First-principles data

r2SCAN+rVV10 run on clean (0001) surface of ruthenium, surface Ru atom (bonded to 9 Ru, and to F and Mo of the adsorbate; level with the adsorbate-free surface's top heavy atom) beside intact adsorbed MoF6, areal coverage of 0.99 per square nanometer (remark: at best metastable, as a reacted form is lower) finished: shortest Ru–Ru bond = 2.54 Å, Ru-Ru bond length (max) = 2.92 Å, Ru–F bond length to the adsorbate = 2.12 Å, Ru–Mo bond length to the adsorbate = 2.47 Å